Q: What does r²SCAN give for PrZn$_{2}$ (No. 74)?
A: The field gradient Vzz (Zn) is 2.48 ×10²¹ V/m², the field gradient's asymmetry (Zn) is 0.28, the quadrupole coupling size (Zn) is 7.31 MHz and the highest NQR line (Zn) is 2.16 MHz.

Q: What does r²SCAN give for CuNi$_{14}$Pt (No. 38)?
A: The field gradient Vzz (Cu) is -1.46 ×10²¹ V/m², the field gradient's asymmetry (Cu) is 0.57, the quadrupole coupling size (Cu) is 7.74 MHz and the highest NQR line (Cu) is 4.08 MHz.

Task: estimate the r2SCAN+U result for Ba2PtNpO6 (C2/m).
Answer: field gradient Vzz (Ba) -10.3 ×10²¹ V/m², field gradient's asymmetry (Ba) 0.24, quadrupole coupling size (Ba) 58.6 MHz and highest NQR line (Ba) 29.6 MHz

Task: estimate the r²SCAN result for YNiCu2 (Cmcm).
Answer: field gradient Vzz (Y) 3.98 ×10²¹ V/m², field gradient's asymmetry (Y) 0.09, field gradient Vzz (Ni) 5.20 ×10²¹ V/m², field gradient's asymmetry (Ni) 0.26, quadrupole coupling size (Ni) 20.4 MHz and highest NQR line (Ni) 10.3 MHz

Task: estimate the r²SCAN result for Ce$_{2}$O$_{2}$S (No. 164).
Answer: field gradient Vzz (O) -1.06 ×10²¹ V/m², field gradient's asymmetry (O) 0.21, quadrupole coupling size (O) 0.656 MHz, highest NQR line (O) 0.195 MHz, field gradient Vzz (S) 1.23 ×10²¹ V/m² and field gradient's asymmetry (S) 0.01

Task: estimate the r2SCAN+rVV10 result for K2Pb2S3 (I213).
Answer: field gradient Vzz (K) 0.22 ×10²¹ V/m², field gradient's asymmetry (K) 0.00, quadrupole coupling size (K) 0.319 MHz, highest NQR line (K) 0.160 MHz, field gradient Vzz (Pb) -11.0 ×10²¹ V/m² and field gradient's asymmetry (Pb) 0.00

Task: estimate the r2SCAN+rVV10 result for CsRbZn2Sb2 (P-3m1).
Answer: field gradient Vzz (Sb) -12.1 ×10²¹ V/m², field gradient's asymmetry (Sb) 0.00, quadrupole coupling size (Sb) 159 MHz and highest NQR line (Sb) 47.7 MHz

Q: What does r²SCAN give for Y2Rh5SnSi2 (P4/mbm)?
A: The field gradient Vzz (Y) is -5.12 ×10²¹ V/m², the field gradient's asymmetry (Y) is 0.03, the field gradient Vzz (Sn) is 5.59 ×10²¹ V/m², the field gradient's asymmetry (Sn) is 0.00, the field gradient Vzz (Si) is -1.90 ×10²¹ V/m² and the field gradient's asymmetry (Si) is 0.33.

Task: estimate the r²SCAN result for pyrite-type FeSe$_{2}$.
Answer: field gradient Vzz (Fe) -4.12 ×10²¹ V/m², field gradient's asymmetry (Fe) 0.00, field gradient Vzz (Se) 31.5 ×10²¹ V/m² and field gradient's asymmetry (Se) 0.00

Task: estimate the r2SCAN+rVV10 result for KMgAsI6 (P312).
Answer: field gradient Vzz (K) -0.58 ×10²¹ V/m², field gradient's asymmetry (K) 0.00, quadrupole coupling size (K) 0.845 MHz, highest NQR line (K) 0.422 MHz, field gradient Vzz (Mg) 0.012 ×10²¹ V/m² and field gradient's asymmetry (Mg) 0.00

Q: What does r²SCAN give for CoPTa (No. 62)?
A: The field gradient Vzz (Ta) is -8.77 ×10²¹ V/m², the field gradient's asymmetry (Ta) is 0.93, the quadrupole coupling size (Ta) is 673 MHz, the highest NQR line (Ta) is 131 MHz, the field gradient Vzz (Co) is 1.67 ×10²¹ V/m² and the field gradient's asymmetry (Co) is 0.54.

Task: estimate the r²SCAN result for CuAu3Ga (P-1).
Answer: field gradient Vzz (Cu) 0.88 ×10²¹ V/m², field gradient's asymmetry (Cu) 0.83, quadrupole coupling size (Cu) 4.66 MHz, highest NQR line (Cu) 2.58 MHz, field gradient Vzz (Ga) 3.68 ×10²¹ V/m² and field gradient's asymmetry (Ga) 0.74